Calculated properties

r2SCAN+rVV10 gives the etch step CH2F2(g) → CH2F (on 1 O and 1 Zn) + F (on 1 Zn) (CH2F2 breaking its C-F bond) on pristine (10-10) facet of hexagonal wurtzite ZnO (1.34 nm² cell) a fluorine–carbon separation in the transition state for the bond that breaks of 1.93 Å and a lower bound for the imaginary wavenumber at the transition state of 412 cm⁻¹.
r2SCAN+rVV10 predicts that the etch step CHF3(g) → CF2 (near the surface, with no covalent bond to it) + F (on 1 Al) + H (on 1 O) (CHF3 breaking its C-F bond) on bare α-Al2O3(0001) (1.37 nm² cell) has an interatomic F-C distance in the activated complex (bond cleaved by the reaction) of 1.99 Å and a lower bound on the imaginary-mode wavenumber of the transition state of 355 cm⁻¹.
r2SCAN+rVV10 predicts that the etch step CHF3(g) → CF2 (near the surface, with no covalent bond to it) + F (on 1 Hf) + H (on 1 O) (CHF3 breaking its C-F bond) on bare a-HfO2 (1.19 nm² cell) (remark: one patch of a glass that a learned potential made) has an interatomic F-C distance in the activated complex (bond cleaved by the reaction) of 1.89 Å and a lower bound on the imaginary-mode wavenumber of the transition state of 663 cm⁻¹.